Calculated properties

Within DFT-r2SCAN, a neutral Cr vacancy (V_Cr) in AuCrF6 (R-3, no. 148) (32-atom simulation cell) (remark: doubtful) is found to have a total spin magnetic moment of the cell of 4 μ_B. delafossite CoPtO2 was studied in r²SCAN+SOC, where its near-Fermi-level density of states (DOS, window half-width ≈ 0.4 eV) equals 0.164 states/eV per atom. Within DFT-HSE06, a Te-for-Po substitution (Te_Po) in Al2HgPo4 (I-4, no. 82) (1 in every 20 substituted) (remark: doubtful: it includes the strain energy of another functional's geometry) is found to have a substitution energy E_sub of -0.33 eV. The (100) facet of GaRhRuTa (I-4m2, no. 119) (6.2 Å thick layer) was studied in DFT-r2SCAN, where its near-Fermi-level density of states (DOS, window half-width ≈ 0.2 eV) equals 0.870 states/eV per atom. GeGaSbSe (P3m1, no. 156) was studied in DFT (LDA) (remark: doubtful: it relaxed to a cell whose proportions differ from the given one's by over 8%), where its VRH shear modulus G equals 20.96 GPa, its Hill-averaged Young's modulus equals 52.16 GPa, its c11 equals 99.16 GPa, its c12 equals 24.04 GPa, its c13 equals 24.38 GPa and its c33 equals 26.88 GPa. Within DFT (LDA), GaGeSb (P-3m1) is found to have a near-Fermi-level density of states (DOS, window half-width ≈ 0.4 eV) of 0.106 states/eV per atom. NaGa11S18 (P1) was studied in DFT-r2SCAN, where its lattice constant a equals 6.464 Å, its lattice parameter b equals 6.570 Å and its lattice parameter c equals 18.19 Å. Pd4Ge (Cmmm) was studied in DFT-PBEsol, where its elastic Debye temperature θ_D equals 305.0 K.